First-principles data

Formula & Symmetry & Theory & ρ [g/cc] & Formation energy ΔE$_{cp}$ relative to the most competing phases [meV atom⁻¹] & Cohesion energy [eV atom⁻¹] & Total density of states (TDOS) at E$_F$ [per eV per atom] \\
\hline
CaLa$_2$MgAl$_2$ & Amm2, no. 38 & r2SCAN meta-GGA & 3.56 & 66 & 3.42 & 0.75 \\